Simulation summary

HSE06 hybrid DFT run on V5Ge (space group Cmmm), (100) facet, 8.2 Å slab (remark: doubtful: it includes the strain energy of another functional's geometry) finished: surface energy σ = 2.6 J m-2
DFT-LDA run on FeCo7 (space group Fm-3m) finished: DOS within ~0.4 eV of E_F = 1.278 states/eV per atom, spin polarization near the Fermi level = -42.58 %, largest on-site spin moment = 2.559 μ_B
MACE-MPA-0 (machine-learned potential) run on RhIr3 (space group I4/mmm), (100) facet, 9.5 Å slab finished: surface energy σ = 2.8 J m-2
BEEF-vdW run on Pd12ZrSc3 (space group P4/mmm), Ti_Sc center (site 2 of 2), 1 out of 6 (remark: doubtful: it includes the strain energy of another functional's geometry) finished: substitution energy = 0.9 eV
DFT (PBEsol) run on α-silver gallate, Pb_Ag center, 1 out of 7 finished: calculated largest energy gap near the Fermi level = 1.192 eV, calculated E_gap (HOMO-LUMO) = 0.000 eV [measured: undoped AgGaO2 (α, delafossite, R-3m): band gap = 2.38 eV]
DFT (PBEsol) run on Ga4InPSb4 (space group R3m) finished: formation energy per atom = -0.1 eV per atom
DFT-LDA run on LaH2Cl (space group R-3m) finished: harmonic average of the effective mass of holes over crystal directions = 0.475 m_e
r2SCAN+rVV10 run on Pb2Sb2O4ICl (space group Amm2) finished: harmonic average of the effective mass of holes over crystal directions = 2.003 m_e
r2SCAN+rVV10 run on Pt4SSe6Te (space group Cm) (remark: doubtful) finished: DOS within ~0.4 eV of E_F = 0.209 states/eV per atom
HSE06 hybrid DFT run on TaZrScO6 (space group P4_2nm), v_Ta⁰ center, calculated in a cell of 36 atoms finished: calculated largest energy gap near the Fermi level = 2.166 eV, calculated E_gap (HOMO-LUMO) = 1.834 eV, net spin magnetisation per cell = 5 μ_B, largest on-site spin moment = 1.052 μ_B
BEEF-vdW run on RuMgBa2O6 (space group Fm-3m), Sn_Mg center, 1 out of 4 (remark: not the ground state) finished: DOS within ~0.4 eV of E_F = 0.296 states/eV per atom, spin polarization near the Fermi level = 82.25 %, net spin magnetisation per cell = 10 μ_B, largest on-site spin moment = 1.576 μ_B
DFT (PBEsol) run on La3NOS2 (space group C2/m), (100) facet, 7.8 Å slab finished: VBM depth below vacuum = 3.5 eV
r2SCAN meta-GGA run on ZnFe (space group P4/mmm), (110) facet, 5.4 Å slab finished: mean distance to the closest neighbouring atom = 2.519 Å, z_max − z_min of the slab's atomic positions = 3.735 Å, minimum atomic pair distance r_min = 2.456 Å
WC run on RhW (space group P4/mmm), (110) facet, 5.8 Å slab finished: work function φ = 4.4 eV
PET-OMAD-S (machine-learned potential) run on ruthenia (space group P4_2/mnm), (100) facet, 8.9 Å slab finished: surface energy σ = 1.7 J m-2
r2SCAN meta-GGA run on Ru3V (space group P6_3/mmc), (0001) facet, 4.2 Å slab finished: calculated band-gap energy = 0.0 eV
PET-OMat-S (machine-learned potential) run on Hg4CdTe5 (space group Cm), Al_Hg center (site 2 of 2), 1 out of 12 finished: substitution energy = -0.6 eV
HSE06 hybrid DFT run on NiRuHfSc (space group F-43m), Co_Ru center, 1 out of 8 finished: DOS within ~0.4 eV of E_F = 0.516 states/eV per atom
HISS run on Fe2LaKO6 (space group P4/mmm) finished: largest on-site spin moment = 3.735 μ_B
DFT (PBEsol) run on Ba2FeNbO6 (space group Fm-3m), N substituting for O, 1 in 24 (remark: not the ground state) finished: substitution energy = 4.0 eV
r2SCAN meta-GGA run on Ga2In3AsSb4 (space group C2), Cd_Ga center (site 2 of 2), 1 out of 6 finished: substitution energy = 0.6 eV
r2SCAN+D3(BJ)-ATM+SOC run on VTi2Ge2 (space group P4/mbm), Ge_V⁰ center, calculated in a cell of 30 atoms finished: DOS within ~0.4 eV of E_F = 0.543 states/eV per atom
r2SCAN meta-GGA run on Sc2ZrAl6 (space group P6/mmm) finished: lattice parameter a = 7.692 Å, lattice constant c = 3.180 Å
DFT (PBEsol) run on SrZnCl4 (space group I41/a) finished: lattice parameter a = 6.440 Å, lattice constant c = 14.26 Å, mass per unit volume = 3.312 g/cc, mean distance to the closest neighbouring atom = 2.387 Å, mean nearest-neighbour (NN) distance of strontium for a coordination number of 8 = 2.985 Å
HSE06 hybrid DFT run on Ga3N2P (space group P3m1), In_Ga center (next to 1 N), 1 out of 12 finished: substitution energy = 1.9 eV
HSE06 hybrid DFT run on Ba3SbO6 (space group R-3), O_i⁰ center, 30-atom cell, μ_i = μ_i(pure element) (remark: doubtful: it includes the strain energy of another functional's geometry) finished: formation energy E_f = -1.4 eV
HSE12+SOC run on PtCoZr4 (space group P4/mcc) finished: calculated band-gap energy = 0.0 eV
rVV10 run on SnMo2WS8 (space group P3m1), v_S⁰ center (site 3 of 8), calculated in a cell of 36 atoms (remark: doubtful: the cells may differ in a second way, such as a distortion that only some of them made, so their differences needn't come from the stated change) finished: average outward displacement of the defect's nearest neighbors = -0.132 Å, maximum host-atom displacement = 1.877 Å
r2SCAN meta-GGA run on Ta2Se (space group P4/nmm), Sb_Ta center (13-fold site), 25% Sb substitution (remark: doubtful: the average over energy may be far from the value at the Fermi level itself, and can even change the other way) finished: DOS within ~0.4 eV of E_F = 0.520 states/eV per atom
PBE0 run on 3C-SiC (space group F-43m), Mg substituting for Si, 1 in 27 finished: calculated largest energy gap near the Fermi level = 1.048 eV, calculated E_gap (HOMO-LUMO) = 0.000 eV, net spin magnetisation per cell = 2 μ_B, largest on-site spin moment = 0.205 μ_B [measured: undoped SiC (3C, F-43m): band gap = 2.39 eV (298 K)]
DFT (PBEsol) run on Cd3STe2 (space group P3m1), (11-20) surface, 8.9 Å film finished: calculated minimum direct band gap = 1.407 eV
r2SCAN+rVV10 run on Sc2CS (space group P6_3/mmc) finished: formation energy per atom = -1.6 eV per atom